Compound, Space group, Case, Functional, Remark, Impurity–vacancy binding energy (positive if attractive) [eV]
cubic Ni₃Si (trinickel silicide), "Pm3̄m, #221", "vacancy-assisted Sc migration, from substitutional Sc on the Ni sublattice plus an Ni vacancy, the most stable pair having Sc on an Si site", optB86b-vdW on r2SCAN geometries, not checked against measurements; the host rearranges differently round the pair and the lone vacancy, 0.52
trigonal V₂N (divanadium nitride), "P3̄1m, #162", "vacancy-assisted In migration, on the V sublattice, in a pair with one V vacancy", optB86b-vdW on r2SCAN geometries, not checked against measurements; the host rearranges differently round the pair and the lone vacancy, 0.92